DFT results

| Formula | Space group | Theory | E_form [eV atom⁻¹] | measured |
|---|---|---|---|---|
| zirconium molybdate | #164 | r2SCAN+rVV10 | -2.5 | - |
| Ir7Sn | Fm-3m | DFT (r2SCAN) | 0.0 | - |
| Ba5Ga5Sb | #187 | DFT (r2SCAN) | -0.7 | - |
| MgRhSi | #62 | DFT (r2SCAN) | -0.7 | - |
| Ta8Ir | I4/mmm | DFT (r2SCAN) | -0.2 | - |
| CaMg3O4 | #65 | DFT (r2SCAN) | -2.9 | - |
| N6ScZr5 | #12 | DFT (PBEsol) | -2.0 | - |
| C3Hf4Pd | #166 | DFT (r2SCAN) | -0.9 | - |
| As2HfSr | #166 | DFT (r2SCAN) | -1.3 | - |
| Sr2ZnSi | Amm2 | DFT (r2SCAN) | -0.4 | - |
| B15InNi8O48Sn8 | #146 | r2SCAN+U | -2.1 | - |
| Li3AgZn | R3m | DFT (r2SCAN) | -0.2 | - |
| Cu2Te3Ti | #12 | r2SCAN+rVV10 | -0.5 | - |
| NpSn3 | Pm-3m | DFT (r2SCAN) | -0.3 | - |
| Sc3GaC | Pm-3m | DFT (r2SCAN) | -0.8 | - |
| HoTe2Tl | #166 | r2SCAN+rVV10 | -1.2 | - |
| BBeFe | #62 | DFT (r2SCAN) | -0.1 | - |
| CrIr3 | #221 | DFT (r2SCAN) | -0.2 | - |
| zinc-blende SnC | F-43m | r2SCAN+rVV10 | 0.7 | - |
| Mg3S4Zn | #31 | r2SCANh | -1.5 | - |
| Mg8SnTe12Zn3 | #1 | r2SCAN+rVV10 | -0.8 | - |
| Zn32Ta15NbO72 | P3 | DFT (r2SCAN) | -2.3 | - |
| cubic lanthana | - | DFT (r2SCAN) | -3.7 | La2O3 (A-type hexagonal, P-3m1): formation enthalpy = -1790 kJ/mol (298 K) |
| wurtzite-stannite Ag2HgS4Sn | - | HSE06+D3 | -0.3 | - |
| LiPb7Sn8Te16 | Cm | HSEsol | -0.4 | - |
| B3MnNb | #63 | DFT (PBEsol) | -0.7 | - |
| B2Ni5O10Zr | #26 | r2SCAN+U+rVV10 | -2.0 | - |
| Mg4HgS5 | R3m | DFT (r2SCAN) | -1.4 | - |
| HgNTh | #11 | DFT (r2SCAN) | -1.3 | - |
| Pb2SnO4 | P42/mbc | hybrid DFT (HSE06) | -1.4 | - |
| CuRh4Sc3 | #166 | DFT (r2SCAN) | -0.8 | - |
| Ag2Pd | #12 | DFT (r2SCAN) | -0.1 | - |